Simulation summary

| compound | space group | system | functional | remark | result |
|---|---|---|---|---|---|
| InGaAl₂O₆ | #146 | +3% [112̄0] uniaxial strain | DFT-PBEsol | doubtful | hole mass (harmonic mean over directions) 1.652 m_e |
| ordered Ga₀.₆₂₅Al₀.₃₇₅Se | #156 | +2% (0001) biaxial strain | PBEsol+D3(BJ) | - | hole mass (harmonic mean over directions) 0.274 m_e |
| ordered Si₁.₂₅Ge₁.₇₅N₄ | #1 | - | DFT (r2SCAN) | doubtful | hole mass (harmonic mean over directions) 1.442 m_e |
| GaAlO₃ | #161 | -1% (0001) biaxial strain | DFT (r2SCAN) | - | hole mass (harmonic mean over directions) 1.461 m_e |
| La₂Ti₂O₇ pyrochlore | - | - | DFT-PBE | doubtful | hole mass (harmonic mean over directions) 0.658 m_e |
| ordered GaP₀.₂As₀.₈ | #160 | - | DFT (r2SCAN) | - | hole mass (harmonic mean over directions) 0.147 m_e |
| Zn₄Sn₂SiGeN₈ | #1 | -3% (001) biaxial strain | DFT (r2SCAN) | - | hole mass (harmonic mean over directions) 0.515 m_e |
| Sc₂CoIrO₆ | #12 | - | DFT-PBE | doubtful | hole mass (harmonic mean over directions) 2.255 m_e |
| H₄NF | #186 | +0.5% (0001) biaxial strain | DFT-PBEsol | doubtful | hole mass (harmonic mean over directions) 5.501 m_e |
| B₄AlSbAs₄ | #8 | - | DFT-PBE | - | hole mass (harmonic mean over directions) 0.242 m_e |
| SnHfO₄ | #113 | -3% [110] uniaxial strain | DFT-PBEsol | - | hole mass (harmonic mean over directions) 1.697 m_e; energy relative to the unstrained cell 13.35 meV/atom; uniaxial stress, positive in tension -11.39 GPa |
| CsCaF₃ | #221 | lattice fixed to that of CsPbF₃ | DFT-PBE | doubtful | hole mass (harmonic mean over directions) 4.286 m_e |
| CsCuCl₃ | #20 | +1% (001) biaxial strain | SCAN | - | hole mass (harmonic mean over directions) 1.828 m_e |
| Bi₂Te₂Se | - | 2D slab, biaxial in-plane strain ε = +3% | PBE+D3(BJ) | - | hole mass (harmonic mean over directions) 0.606 m_e |
| ordered GaSe₀.₇₅S₀.₂₅ | #156 | +2% [11̄00] uniaxial strain | PBE+D3(BJ) | - | hole mass (harmonic mean over directions) 0.226 m_e; energy relative to the unstrained cell 2.340 meV/atom; uniaxial stress, positive in tension 1.687 GPa |
| ordered SnS₁.₂₅Se₀.₇₅ | #8 | -2% (001) biaxial strain | DFT-PBEsol | doubtful | hole mass (harmonic mean over directions) 0.566 m_e |